Simulation summary

According to DFT-r2SCAN, a MnTiF6(001) slab in Fm-3m (film 4.0 angstroms in thickness) has a net magnetization of 0.62 μB/atom. At the rMS-RPBEl level, a KMoPO5Cl(100) slab in P4/nmm (film 12.9 angstroms in thickness) shows a net magnetization of 0.11 μB/atom. According to DFT-HSE06, Cs3KNiO4 in Cm has a net magnetization of 0.22 μB/atom. According to N12, the (010) surface of Rh6NiAl5 in Cmmm (12.6 Å film) has a net magnetization of 0.09 μB/atom. At the GAM level, RuCo6 in R-3 shows a net magnetization of 1.76 μB/atom. According to DFT-HSE06, a FeCoPt4Ni4(110) slab in P4mm (film 7.5 angstroms in thickness) has a net magnetization of 1.14 μB/atom. At the BEEF-vdW level, an atomically thin sheet of CuC4N2H4Cl2 in C2/m (2-layer stack) shows a net magnetization of 0.08 μB/atom. According to DFT-PBEsol, the (001) surface of Mn2VS4 in C2/m (10.4 Å film) has a net magnetization of 0.78 μB/atom. According to mBEEF, OsHBr2Cl4 in C2/m has a net magnetization of 0.38 μB/atom. At the WC level, BaMnFeAs2 in I-4m2 shows a net magnetization of 1.23 μB/atom. According to r2SCAN+rVV10, a Rb2NaMnO4(010) slab in P21/m (film 8.9 angstroms in thickness) has a net magnetization of 0.25 μB/atom. According to HSE12s, an atomically thin sheet of Ca2MnBr6 in C2/m (1 ML) has a net magnetization of 0.56 μB/atom. At the AM05 level, a Cs2RuCl6(110) slab in Fm-3m (film 7.2 angstroms in thickness) shows a net magnetization of 0.22 μB/atom. At the DFT-r2SCAN level, Co2Ni2Cu3 in Cm shows a net magnetization of 0.68 μB/atom. According to DFT-PBEsol, Fe4Cu2AlGa5 in I4/mmm has a net magnetization of 0.14 μB/atom. According to DFT-r2SCAN, a Fe7Co(100) slab in I4/mmm (film 7.9 angstroms in thickness) has a net magnetization of 2.63 μB/atom.